Calculated properties

ordered FeGa0.2Al0.8(110) slab in #123, 8.1 Å thick film
functional: PBEsol
average distance from each atom to its closest neighbor: 2.468 Å
slab thickness between the outermost nuclei: 6.744 Å
minimum interatomic distance: 2.440 Å